Simulation summary

compound; space group; system; functional; remark; energy of formation [eV]
K6NbAs3O; P213; neutral O vacancy, O-rich; r²SCAN+rVV10; -; 5.66
chalcopyrite ZnSnN2; I-42d; V(Sn) (q = 0) defect, at the Sn-rich extreme; r2SCAN meta-GGA; -; 4.90
Ba2VN3 (barium vanadium nitride); Cmce; Vac(V) (q = 0) defect, at the V-rich extreme; r2SCAN meta-GGA; -; 7.29
Y5Ir2O12; C2/m; neutral Y vacancy, site 4i at 0.31 0 0.67, Y-rich; r2SCAN meta-GGA; -; 10.43
MgHg2CdTe4 (magnesium mercury cadmium telluride); I-42m; V(Cd) (q = 0) defect, at the Cd-rich extreme; r²SCAN+rVV10; -; 2.47
YAsS; Pnma; V(S) (q = 0) defect, at the S-rich extreme; r2SCAN meta-GGA; -; 4.23
BaCuV2O7 (barium copper vanadium oxide); Pnma; Vac(V) (q = 0) defect, 4c site (0.39, 0.25, 0.86), under V-rich conditions; r2SCAN meta-GGA; -; 10.96
Y5Rh2In4 intermetallic; Pbam; V(Rh) (q = 0) defect, at the Rh-rich extreme; r2SCAN meta-GGA; -; 1.69
D023-ZrGa3; -; V(Zr) (q = 0) defect, at the Zr-rich extreme; r2SCAN meta-GGA; -; 2.46
Ti2V2C3 (titanium vanadium carbide); C2/m; Vac(C) (q = 0) defect, Wyckoff 2a, (x, y, z) = (0, 0, 0), C-rich chemical potentials; r2SCAN meta-GGA; -; 2.08
Ta5Ge3; I4/mcm; neutral Ge vacancy, site 4a at 0 0 0.25, Ge-rich; r2SCAN meta-GGA; -; 2.05
Bi2AsS2; C2/m; neutral Bi vacancy, site 4i at 0.27 0 0.83, Bi-rich; r²SCAN+rVV10; ends as another defect, in which one As atom has moved into the empty site; 1.80
Ba2MgMoO6; Fm-3m; neutral Mo vacancy, Mo-rich; r2SCAN meta-GGA; -; 15.38
YPS; Pnma; neutral Y vacancy, site 4c at 0.01 0.25 0.15, Y-rich; r2SCAN meta-GGA; -; 7.17
IrSn2; Fm-3m; neutral Ir vacancy, Ir-rich; r2SCAN meta-GGA; -; 1.53
shannonite (Pb2O(CO3)); -; V(O) (q = 0) defect, Wyckoff 4a, (x, y, z) = (0.04, 0.82, 0.07), O-rich chemical potentials; r2SCAN meta-GGA; -; 3.68